{"compound": "InGaSSe", "space_group": "Cm", "method": "rev-vdW-DF2", "electron effective mass m* [mₑ]": 0.12}
{"compound": "ordered TlCl0.5Br0.5", "space_group": "R-3m", "method": "DFT (LDA)", "remark": "doubtful", "electron effective mass m* [mₑ]": 0.29}
{"compound": "WMo3Te4SSe3", "space_group": "Pm", "method": "r2SCAN+rVV10", "remark": "doubtful", "electron effective mass m* [mₑ]": 0.86}
{"compound": "ordered CsCd0.5Hg0.5Cl3", "space_group": "Fm-3m", "method": "TPSS", "electron effective mass m* [mₑ]": 0.20}
{"compound": "SnCdI3Br", "space_group": "Cm", "system": "sheet, layer number N = 1", "method": "DFT (LDA)", "electron effective mass m* [mₑ]": 0.39}
{"compound": "2H-gallium(II) sulfide", "system": "sheet, 4 monolayers", "method": "DFT (LDA)", "electron effective mass m* [mₑ]": 0.47}
{"compound": "GaAlZnSe4", "space_group": "I-4", "method": "DFT-PBEsol", "electron effective mass m* [mₑ]": 0.16}
{"compound": "ordered In0.5Al0.375Ga0.125N", "space_group": "Pm", "method": "DFT-PBE", "electron effective mass m* [mₑ]": 0.13}